formula & case & functional & shortest bond length from Cu to the ligand's ring N [Å] & longest bond length from Cu to the ligand's ring N [Å] & min. Cu–water bond length [Å] & largest Cu–O$_w$ bond distance [Å] \\
\hline
[Cu(C$_{10}$H$_8$N$_2$)(H$_2$O)$_2$]+ in water & distorted tetrahedral, singlet, ligand bound by 2 ring N; ligand, in any protonation state: 2,2′-bipyridine & B3LYP-D4/C-PCM with no outer waters & 2.060 & 2.068 & 2.143 & 2.169 \\